DFT results

VMnIn (space group I4mm)
functional: optB88-vdW
mean density of states in a window of roughly ±0.2 eV centred on EF: 1.101 states/eV per atom
average vF: 2.019 10⁵ m/s

Hf₃ZrC (space group #221)
functional: vdW-DF-C09
remark: doubtful
mean density of states in a window of roughly ±0.2 eV centred on EF: 1.206 states/eV per atom

Mg₄RhPd₂Au (space group #166), +1% [0001] uniaxial strain
functional: GGA-PBEsol
mean density of states in a window of roughly ±0.2 eV centred on EF: 0.423 states/eV per atom
total energy per atom referenced to zero strain: 0.787 meV/atom
σ_uniaxial (tensile > 0): 1.612 GPa

InGa₂N₂As (space group #44)
functional: GGA-PBEsol
mean density of states in a window of roughly ±0.2 eV centred on EF: 0.185 states/eV per atom

BaGa₄Si₃ (space group #123)
functional: HSE
mean density of states in a window of roughly ±0.2 eV centred on EF: 0.208 states/eV per atom

Mo6IrCu (space group P4/mmm)
functional: SCAN
mean density of states in a window of roughly ±0.2 eV centred on EF: 0.705 states/eV per atom

Mg₃CuAg₂ (space group #123), in the unit cell of Mg₃AuAg₂
functional: r²SCAN
mean density of states in a window of roughly ±0.2 eV centred on EF: 0.289 states/eV per atom
isotropically averaged Drude plasma energy: 8.154 eV
basal-plane Drude plasma energy ħω_p: 8.239 eV
intraband plasma energy for polarisation parallel to the c axis: 7.981 eV
⟨ρλ⟩ (orientational average): 9.602 10⁻¹⁶ Ω m²
basal-plane ρλ: 9.349 10⁻¹⁶ Ω m²

Ba₄As (space group #221)
functional: GGA-PBEsol
mean density of states in a window of roughly ±0.2 eV centred on EF: 1.419 states/eV per atom
Voigt–Reuss–Hill shear modulus: 9.17 GPa
Young's modulus (Voigt–Reuss–Hill average): 23.33 GPa
c11: 40.20 GPa
c12: 5.49 GPa
c44: 5.81 GPa

HgBiAs (space group R3m)
functional: WC
mean density of states in a window of roughly ±0.2 eV centred on EF: 0.387 states/eV per atom
average vF: 9.230 10⁵ m/s

A15 Ta₃Au (space group #223)
functional: rSCAN
mean density of states in a window of roughly ±0.2 eV centred on EF: 1.388 states/eV per atom

V₄C₃ (space group #12)
functional: GGA-PBEsol
mean density of states in a window of roughly ±0.2 eV centred on EF: 0.558 states/eV per atom
Voigt–Reuss–Hill shear modulus: 147.0 GPa
Young's modulus (Voigt–Reuss–Hill average): 369.1 GPa
energy relative to the Cmmm phase: 32.86 meV/atom
VRH Poisson's ratio: 0.255
longitudinal sound speed in the polycrystalline material: 8.744 km s⁻¹

TaW₃Mo₃Al (space group #146)
functional: optB86b-vdW
mean density of states in a window of roughly ±0.2 eV centred on EF: 0.777 states/eV per atom

Hf2AlN3 (space group Immm)
functional: SCAN
mean density of states in a window of roughly ±0.2 eV centred on EF: 0.219 states/eV per atom

CrCuTe₄ (space group #10), biaxially strained by +3% in the (100) plane, cell otherwise fixed
functional: HSEsol
mean density of states in a window of roughly ±0.2 eV centred on EF: 0.191 states/eV per atom
spin polarization near the Fermi level: 30.70 %
maximum atom-resolved spin moment: 3.414 μB
total energy per atom referenced to zero strain: 14.35 meV/atom
avg. in-plane stress (+ = tension): 2.818 GPa

Ni₇Ge (space group #225), +1.2% (001) biaxial strain
functional: MS1
mean density of states in a window of roughly ±0.2 eV centred on EF: 0.788 states/eV per atom
spin polarization near the Fermi level: -59.46 %
maximum atom-resolved spin moment: 0.935 μB

HfTiSi (space group #139)
functional: r²SCAN
mean density of states in a window of roughly ±0.2 eV centred on EF: 0.827 states/eV per atom
isotropically averaged Drude plasma energy: 4.054 eV
basal-plane Drude plasma energy ħω_p: 4.149 eV
intraband plasma energy for polarisation parallel to the c axis: 3.858 eV
⟨ρλ⟩ (orientational average): 11.21 10⁻¹⁶ Ω m²
basal-plane ρλ: 10.52 10⁻¹⁶ Ω m²

Ba2SrAg (space group P4mm), on the lattice of Ba2SrZn
functional: PBEsol+D3(BJ)+SOC
mean density of states in a window of roughly ±0.2 eV centred on EF: 0.992 states/eV per atom
average vF: 3.047 10⁵ m/s

CuNiP (space group #216)
functional: OFR2
mean density of states in a window of roughly ±0.2 eV centred on EF: 0.572 states/eV per atom
average vF: 6.448 10⁵ m/s

V4WC4 (space group I4/m)
functional: revTPSS
mean density of states in a window of roughly ±0.2 eV centred on EF: 0.485 states/eV per atom

CoSi (cobalt monosilicide) (space group #194)
functional: MS-B86bl
mean density of states in a window of roughly ±0.2 eV centred on EF: 0.489 states/eV per atom
average vF: 5.608 10⁵ m/s

MoMn₂Pt (space group #123)
functional: WC
mean density of states in a window of roughly ±0.2 eV centred on EF: 0.798 states/eV per atom
average vF: 3.924 10⁵ m/s
spin polarization near the Fermi level: -32.53 %
maximum atom-resolved spin moment: 1.179 μB

HfWSi (space group #46)
functional: r²SCAN
mean density of states in a window of roughly ±0.2 eV centred on EF: 0.476 states/eV per atom
isotropically averaged Drude plasma energy: 2.799 eV
⟨ρλ⟩ (orientational average): 23.29 10⁻¹⁶ Ω m²

TiP-type zirconium monoarsenide (space group #194), +3.6% shear deformation between [112̄0] and [0001]
functional: rev-vdW-DF2
mean density of states in a window of roughly ±0.2 eV centred on EF: 0.323 states/eV per atom
total energy per atom referenced to zero strain: 9.500 meV/atom
τ: 4.147 GPa

Ba₂CoAuN (space group #123), at p = 4.5 GPa
functional: GGA-PBEsol
mean density of states in a window of roughly ±0.2 eV centred on EF: 0.426 states/eV per atom